formula; symmetry; method; result
SrBe6ON4; C2/c; r2SCAN meta-GGA; "mean atoms-in-molecules (AIM) charge on Sr 1.57 e; mean atoms-in-molecules (AIM) charge on Be 1.72 e; mean atoms-in-molecules (AIM) charge on O -1.69 e; mean atoms-in-molecules (AIM) charge on N -2.55 e"
Rb2CaEuBi2; P-4m2; r²SCAN+rVV10 shifted to the HSE06 gap; "calculated absorption edge offset above Eg 0.21 eV; direct absorption edge (α = 10 μm⁻¹) 3.08 eV; direct absorption coefficient at 589 nm 5.0 per μm; limiting efficiency of a 0.5-micrometre-thick solar cell based on the direct absorption spectrum 26.5 %"
Y2IrCu3Ga4; P-4m2; r2SCAN meta-GGA; "reflectance trough wavelength 490 nm; R_min at the reflectivity dip 44 %"
Eu2Tl3In; P3m1; r2SCAN meta-GGA; absolute local spin moment on Eu including SOC 6.90 μB
AsPO4; Pnma; r²SCAN+rVV10; "hole eff. mass (b direction) 3.1 m0; m*h,a 3.5 m0; mh* (∥ c) 9.3 m0"
Ta5AlP2; I4/mcm; r2SCAN meta-GGA; "electric field gradient Vzz at Al 0.71 ×10²¹ V/m²; EFG asymmetry parameter η at the Al site 0.00; magnitude of the Al quadrupole coupling constant 2.52 MHz; frequency of the uppermost Al NQR line 0.757 MHz; electric field gradient Vzz at P 1.91 ×10²¹ V/m²; EFG asymmetry parameter η at the P site 0.15"
Y2Ni4CuP3; P-4m2; r2SCAN meta-GGA; "electric field gradient Vzz at Y -1.79 ×10²¹ V/m²; EFG asymmetry parameter η at the Y site 0.29; electric field gradient Vzz at Cu 1.51 ×10²¹ V/m²; EFG asymmetry parameter η at the Cu site 0.00; magnitude of the Cu quadrupole coupling constant 8.01 MHz; frequency of the uppermost Cu NQR line 4.01 MHz"
BiTaW2O10; Amm2; r2SCAN meta-GGA; non-SOC r2SCAN band gap 1.20 eV
Ca2Rh5InGa2; P4/mbm; r2SCAN meta-GGA; electronic DOS at the Fermi energy 0.39 per eV per atom
C12H22O4; P-1; r²SCAN+rVV10 shifted to the HSE06 gap; "long-wavelength refractive index 1.58; high-frequency dielectric constant ε∞ 2.49; refractive index at 589 nm 1.59; long-wavelength birefringence 0.008; birefringence at a wavelength of 589 nm 0.008; Vd 75"
C13H13AgN4O3S; P-1; r²SCAN+rVV10 shifted to the HSE06 gap; "refractive index at 589 nm in a direction 38° from the a axis 1.61; refractive index at 589 nm in a direction 31° from the b axis 1.88; refractive index at 589 nm in a direction 54° from the a axis 2.32"
Ho2CF2; P-3m1; r2SCAN meta-GGA; "Ho–F nearest-neighbor distance 2.36 Å; Ho–C nearest-neighbor distance 2.49 Å"
Na2US3; C2/m; r2SCAN meta-GGA; E_form -1.72 eV atom⁻¹
LaPdPtSi; P4/nmm; r2SCAN meta-GGA; "Pt–Si nearest-neighbor distance 2.40 Å; Pd–Si nearest-neighbor distance 2.44 Å; La–Pt nearest-neighbor distance 3.05 Å"
C11H17NO4; Cc; r²SCAN+rVV10; E(VB) − E(VB−1) 0.00 eV
Na3Fe2Se4; Pnma; r2SCAN meta-GGA; "antiferromagnetic-to-paramagnetic transition temperature 212 K; magnetic transition temperature from mean-field theory (MFT) 993 K; Curie–Weiss temperature -307 K; spin wave (SW) bandwidth WSW 142 meV; maximum spin-wave velocity 38 km/s; slowest spin-wave velocity vsw 12 km/s"
C11H9NO2; P-1; r²SCAN+rVV10; "C44 4.1 GPa; C55 8.7 GPa; C66 9.8 GPa; C14 -1.2 GPa; C15 1.5 GPa; C16 5.5 GPa"
Ce4CI2Br3; C2/m; r²SCAN+U; absolute local spin moment on Ce including SOC 0.99 μB
Rb3PbCr2Cl9; C2; r²SCAN+U+rVV10; site-projected magnetic moment of Cr 3.44 μB
RuRhIn2; Fm-3m; r2SCAN meta-GGA; E_form -0.29 eV atom⁻¹
Dy3CuSnS7; P6_3; r2SCAN meta-GGA; "Cu–S nearest-neighbor distance 2.21 Å; Sn–S nearest-neighbor distance 2.38 Å; Dy–S nearest-neighbor distance 2.72 Å"
LaY2Mg2; Cmcm; r2SCAN meta-GGA; "number of 5d electrons per lanthanum atom in filled states 2.7; DOS-weighted average of E − EF over occupied La 5d states -1.09 eV; number of 4f electrons per lanthanum atom in filled states 0.1; DOS-weighted average of E − EF over occupied La 4f states -0.57 eV; number of 4d electrons per yttrium atom in filled states 2.2; DOS-weighted average of E − EF over occupied Y 4d states -0.94 eV"
Li3Hg; Fm-3m; r2SCAN meta-GGA; K0 27 GPa
YSeS; P2_1/c; r2SCAN meta-GGA; "spectral reflectance R(λ) at 450 nm 32 %; spectral reflectance R(λ) at 550 nm 46 %; spectral reflectance R(λ) at 633 nm 46 %; spectral reflectance R(λ) at 650 nm 45 %"
Y4Rh9Ge5; R-3m; r2SCAN meta-GGA; "number of 4d electrons per yttrium atom in filled states 1.9; DOS-weighted average of E − EF over occupied Y 4d states -2.60 eV; number of 4d electrons per rhodium atom in filled states 8.4; DOS-weighted average of E − EF over occupied Rh 4d states -2.79 eV; number of 4s electrons per germanium atom in filled states 1.3; DOS-weighted average of E − EF over occupied Ge 4s states -9.71 eV"
CrPa4O10; P-1; r2SCAN meta-GGA; "resistivity–mean free path product along the worst axis 97.7 ×10⁻¹⁶ Ω m²; current spin polarization -100 %"
ScIrGa3; Pm-3m; r2SCAN meta-GGA; "shear modulus of elasticity 59.8 GPa; Young modulus 157 GPa; lateral contraction ratio ν 0.31; mass per unit volume 9.20 g/cm³; bulk modulus (K) 138 GPa; elastic anisotropy (universal index) 0.39"
NbRhZn; Imm2; r2SCAN meta-GGA; "absorptive part of the interband relative permittivity at 0.5 eV 46; absorptive part of the interband relative permittivity at 0.75 eV 37; absorptive part of the interband relative permittivity at 1 eV 37; absorptive part of the interband relative permittivity at 1.25 eV 33; absorptive part of the interband relative permittivity at 1.5 eV 21; absorptive part of the interband relative permittivity at 2 eV 20"
TaNbGe; Pnma; r2SCAN meta-GGA; "absorptive part of the interband relative permittivity at 0.5 eV 63; absorptive part of the interband relative permittivity at 0.75 eV 48; absorptive part of the interband relative permittivity at 1 eV 39; absorptive part of the interband relative permittivity at 1.25 eV 35; absorptive part of the interband relative permittivity at 1.5 eV 29; absorptive part of the interband relative permittivity at 2 eV 24"
Zn2(BO3)Br; R-3c; r2SCAN meta-GGA; calculated Eg 3.82 eV
C4H4O4N2; P2_1/c; r²SCAN+rVV10; "ΔE_hull 704 meV per atom; crystal binding energy relative to isolated atoms 4.46 eV atom⁻¹; mass per unit volume 1.73 g/cm³"
AgGa3; Pm-3m; r2SCAN meta-GGA; "bare conduction-electron plasma energy Ep 10.39 eV; energy of the lowest-lying plasmon 13.64 eV; quasi-static Q_LSPR (−ε1/ε2) at 633 nm 1.2; absorptance averaged over the solar spectrum in the opaque limit 14 %; luminous transmittance of a 10 nm thick film 11 %; average interband contribution to Im(ε) in the 800–2500 nm range 37"